DFT results

| compound | space group | theory | volume at 300 K with vibrations by PBEsol [Å³ per atom] |
|---|---|---|---|
| neodymium iridium silicide NdIrSi$_{3}$ | I4mm | PBEsol, at 300 K with vibrations | 17.55 |
| intermetallic Mg$_{2}$Pd$_{5}$Hg$_{2}$Zn | P4/mmm | PBEsol, at 300 K with vibrations | 15.93 |
| calcium ruthenium hydride Ca$_{2}$RuH$_{6}$ | Fm-3m | PBEsol, at 300 K with vibrations | 10.42 |
| Hf2BN | R3m | PBEsol, at 300 K with vibrations | 12.27 |